First-principles data

Y4AuS3 (space group Cmmm), 197Au Mössbauer spectrum
functional: r2SCAN meta-GGA
quadrupole splitting (Au): 2.62 mm/s
field gradient Vzz (Au): 23.6 ×10²¹ V/m²
field gradient's asymmetry (Au): 0.54

monoclinic Sn2AuPdLa (space group P21/m, No. 11), 197Au Mössbauer parameters
functional: r2SCAN meta-GGA
quadrupole splitting (Au): -0.41 mm/s
field gradient Vzz (Au): -3.88 ×10²¹ V/m²
field gradient's asymmetry (Au): 0.04

orthorhombic GaIrEr (space group Pnma, No. 62), 193Ir Mössbauer parameters
functional: r2SCAN meta-GGA
quadrupole splitting (Ir): 4.08 mm/s
field gradient Vzz (Ir): 26.3 ×10²¹ V/m²
field gradient's asymmetry (Ir): 0.17

monoclinic Nb3IrS8 (space group C2/c, No. 15), 193Ir Mössbauer parameters
functional: r2SCAN+rVV10
quadrupole splitting (Ir): -0.77 mm/s
field gradient Vzz (Ir): -4.97 ×10²¹ V/m²
field gradient's asymmetry (Ir): 0.20

K2Ir(NH3)Cl5 (space group Pnma), 193Ir Mössbauer spectrum
functional: r2SCAN meta-GGA
quadrupole splitting (Ir): -1.97 mm/s
field gradient Vzz (Ir): -12.8 ×10²¹ V/m²
field gradient's asymmetry (Ir): 0.09

CuFeIrS4 (space group Imma), 193Ir Mössbauer spectrum
functional: r2SCAN meta-GGA
quadrupole splitting (Ir): -1.63 mm/s
field gradient Vzz (Ir): -10.5 ×10²¹ V/m²
field gradient's asymmetry (Ir): 0.17

BaAuInSn2 (space group Imm2), 197Au Mössbauer spectrum
functional: r2SCAN meta-GGA
quadrupole splitting (Au): -0.33 mm/s
field gradient Vzz (Au): -2.82 ×10²¹ V/m²
field gradient's asymmetry (Au): 0.85

hexagonal AuSrGe (space group P-6m2, No. 187), 197Au Mössbauer parameters
functional: r2SCAN meta-GGA
quadrupole splitting (Au): 3.98 mm/s
field gradient Vzz (Au): 37.5 ×10²¹ V/m²
field gradient's asymmetry (Au): 0.00